First-principles data

monoclinic SnGeO4 (P2/c), (001) plane strained biaxially by -1% / rigid-ion Morse (force field) / cell volume per atom 10 Å³ per atom
rhombohedral TiSiC2 (R3m), +2% axial strain in the [0001] direction / DFT (PBE) / E(ε) − E(0) 4.601 meV atom⁻¹ / uniaxial stress (tension positive) 6.282 GPa
VGe2Sb (P3m1) / optB88-vdW / theoretical band-gap energy 0.0 eV
pyrochlore Lu2Ti2O7 (Fd-3m) / MACE-MPA-0 (machine-learned potential) / formation enthalpy -3.5 eV/atom
CaSnTi2O6 (P4/mmm) / DFT (r2SCAN) (remark: doubtful: it includes the strain energy of another functional's geometry) / formation enthalpy -2.8 eV/atom
trigonal HgZnSeTe (P3m1) / DFT (r2SCAN) / lowest optical-branch frequency at the BZ center (negative for an imaginary mode) 25.04 cm^-1
orthorhombic In2GaSb3 (Imm2) / DFT (r2SCAN) (remark: without LO-TO splitting) / maximum zone-center phonon frequency (no LO-TO splitting) 205 cm^-1
orthorhombic MgFeO2 (Pmmm) / DFT (PBE) / cell volume per atom 10 Å³ per atom